First-principles data

We ran DFT (r2SCAN) on a Cr interstitial defect in orthorhombic strontium bismuth tantalum oxide (#36) and found that its Q_Bader(Cr), q = +6 is 2.20 e, its Q_Bader(Cr), q = +5 is 2.09 e, its Q_Bader(Cr), q = +4 is 1.96 e, its Q_Bader(Cr), q = +3 is 1.76 e, its Q_Bader(Cr), q = +2 is 1.61 e and its Q_Bader(Cr), q = +1 is 1.52 e.
When a Ni substitutional on Zr in m-zirconium(IV) oxide (charge +1, spin 1/2, about C1 symmetry, nucleus: Ni with 6 O at 1.84 to 2.05 Å, part of the defect, 1.93 Å from the atom with the most spin) is calculated with r²SCAN on HSE06 geometries (remark: a lower, rearranged state exists), the site spin magnetisation (Voronoi-cell integration) is -0.005 electrons.